Computed values

crystal; symmetry; case; theory; remark; result; experiment
MgHg2SSe2; Cmc21, No. 36; (010)-oriented surface, 7.3 Å thick film; r2SCAN+D3(BJ)-ATM; -; surface energy 0.37 J/m2; -
intermetallic ScPdNiGa; F-43m, No. 216; (110)-oriented surface, 10.9 Å thick film; PBEsol; -; work function 3.98 eV; -
titanium molybdenum niobium sulfide (TiMo2NbS8); Imm2, No. 44; neutral interstitial O atom, 24-atom simulation cell, with respect to the elemental phases; r2SCAN+D3(BJ); -; defect formation energy -0.58 eV; -
MgHg2STeSe; Cm; -; r2SCAN-L; -; volume 29.2 Å³/atom; -
intermetallic Rh2Co3; I4/mmm, No. 139; (101)-oriented surface, 5.1 Å thick film; PBEsol; -; "mean distance to the nearest neighbour 2.382 Å; distance between the film's outermost nuclei 4.349 Å; shortest distance between two atoms 2.266 Å"; -
ordered Cd0.5Zn0.5O; I-42d, No. 122; -; SCAN+rVV10; -; "theoretical widest gap near the Fermi level 0.242 eV; theoretical gap between filled and empty levels 0.242 eV"; -
intermetallic Fe8Sn; I4/mmm, No. 139; (001)-oriented surface, 3.6 Å thick film; PBEsol; -; net moment 2.38 μB/atom; -
zinc silicate; I-42d, No. 122; substitutional Pt on the Si site, 1 out of 4; HSE06; -; "theoretical widest gap near the Fermi level 2.294 eV; theoretical gap between filled and empty levels 2.294 eV; net spin moment of the cell 2 μB; largest spin moment on one atom 0.974 μB"; undoped Zn2SiO4 (willemite, R-3): band gap 5.4 eV
potassium iridium telluride (KIrTe2); C2/m, No. 12; -; MACE-MPA-0 (machine-learned potential); -; volume 28.6 Å³/atom; -
wolframite-type iron vanadate; -; (001)-oriented surface, 7.1 Å thick film; HSE06; not the ground state; ionization energy 7.46 eV; -
MgPb3S2Se2; Pmm2, No. 25; neutral S vacancy (next to 6 Pb), 32-atom simulation cell, with respect to the elemental phases; r2SCAN; -; defect formation energy 2.18 eV; -
ordered Mg0.5Hg0.5Te; I-42d, No. 122; substitutional Cl on the Te site, 1 out of 20; PBEsol; doubtful; substitution energy -0.56 eV; -